Calculated properties

CsTa20Te3Se5 [Cm]
functional: r2SCAN+rVV10
formation energy: -0.39 eV per atom

Na5In2Ga3O10 (151) [C2/m, No. 12]
functional: r2SCAN+rVV10
surface energy: 0.88 J/m²

Si16O31 [C2]
functional: HSE06
calculated band gap: 6.63 eV

Li5ScF8 [P4332, No. 212], ion: Li, by: vacancy, directions: 3
functional: a learned potential (on structures that it relaxed and DFT didn't)
migration barrier for Li by vacancies in all three directions, by a learned potential: 0.22 eV

Ca24Mg7PtO32 (101) [Fmmm, No. 69]
functional: r²SCAN
surface energy: 0.76 J/m²

Na3Bi2O6 [P2, No. 3]
functional: r²SCAN
net magnetic moment: 0.00 μB per atom

Sr4Ti3GeO12 [Im-3m]
functional: G0W0 with spin-orbit coupling
calculated band gap: 4.08 eV

La4Bi2O9 [P1]
functional: G0W0 with spin-orbit coupling
calculated band gap: 4.02 eV

ScTiCN [P4/nmm]
functional: r²SCAN
formation energy: -1.52 eV per atom

Sc2GaAlO6 [R3m]
functional: HSE06+D3
calculated least direct gap: 5.24 eV
calculated band gap with spin-orbit coupling: 5.24 eV
density: 4.49 g/cm³
energy above competing phases: 49 meV/atom

LaAl3Te6 [P4/ncc, No. 130]
functional: HSE06
calculated least direct gap: 1.94 eV
calculated band gap with spin-orbit coupling: 1.69 eV

Co5Ge (01-11) [P-3m1, No. 164]
functional: r²SCAN
work function: 4.43 eV

TaW10Mo3As [P4/nmm, No. 129]
functional: r²SCAN
density: 16.45 g/cm³
energy above competing phases: 45 meV/atom
cohesive energy: 7.20 eV/atom
states at Fermi level: 0.42 per eV per atom

Cr11O15Cl3 [R-3, No. 148]
functional: r2SCAN+U+rVV10
barrier to sliding: 0.94 meV/Å²

CsTeO3F [P21/c]
functional: r2SCAN+rVV10
bulk modulus: 27 GPa

2H-niobium diselenide
functional: optB88-vdW
density: 6.26 g/cm³
energy above competing phases: -42 meV/atom
states at Fermi level: 0.99 per eV per atom
lab value: density 6480 kg/m³, or 6.48 g/cm³

Cu2CdSiS4 (001) [I-42m, No. 121]
functional: r²SCAN
remark: may be polar
surface energy: 1.31 J/m²

FeGeO3 (iron metagermanate) [P1, No. 1]
functional: r2SCAN+U
bulk modulus: 197 GPa
lab value: FeGeO3 (phase not stated): bulk modulus 90 GPa

NbW3 [Cmcm, No. 63]
functional: r²SCAN
shear modulus: 126 GPa
Young's modulus: 330 GPa

RhF3 (rhodium trifluoride) [R-3c, No. 167], (01-12) surface
functional: r²SCAN
surface energy: 1.06 J/m²

RhPd2Au3Be4 [Amm2, No. 38]
functional: r²SCAN
bulk modulus: 177 GPa

La2BC (100) [C2/m, No. 12]
functional: r²SCAN
work function: 2.80 eV

Ta4GeC3 [P63/mmc, No. 194]
functional: r²SCAN
volume: 12.6 Å³ per atom

Rb2CuAs [Cmcm, No. 63]
functional: r2SCAN+rVV10
formation energy: -0.41 eV per atom

Hf5TiC6 [P-3m1, No. 164]
functional: r²SCAN
shear modulus: 191 GPa
Young's modulus: 455 GPa

SrGa2Te4 [P4/nbm, No. 125]
functional: r2SCAN+rVV10
formation energy: -0.88 eV per atom

CaY4Sb4Te [I4/mmm, No. 139], H interstitial
functional: r²SCAN
change of the cell's net moment with one H atom added: 0.00 μB

Sc2BrF5 [P4/mmm, No. 123]
functional: r²SCAN
hole self-trapping energy: 1.20 eV
depth of the self-trapped hole's level: 2.79 eV
hole hopping barrier: 0.20 eV

GdAgMg8Hg22Te32 [P-42m]
functional: r2SCAN+rVV10
density: 6.72 g/cm³
energy above competing phases: 33 meV/atom
cohesive energy: 2.25 eV/atom

CuTcO4 [P-1, No. 2]
functional: HSE06
calculated band gap: 0.44 eV

CsMn2NbWSi8O24 [P2, No. 3]
functional: r²SCAN
shear modulus: 28 GPa
Young's modulus: 70 GPa

Ni10Ge3O16 [R-3m, No. 166]
functional: r2SCAN+U
formation energy: -1.49 eV per atom